Simulation summary

## Ge<sub>3</sub>As<sub>4</sub> in P31c
DFT-PBEsol results
remark: without LO-TO splitting
ω<sub>max</sub>(Γ): 264 1/cm

## GeSi<sub>2</sub>O<sub>6</sub> in C2
DFT-PBE results
remark: without LO-TO splitting
ω<sub>max</sub>(Γ): 1092 1/cm

## nickel bromide in P4<sub>2</sub>/mnm
rev-vdW-DF2 results
remark: doubtful; without LO-TO splitting
ω<sub>max</sub>(Γ): 227 1/cm

## Pb2Zr2P3Cl3 in P-6m2
DFT-PBE results
remark: without LO-TO splitting
ω<sub>max</sub>(Γ): 315 1/cm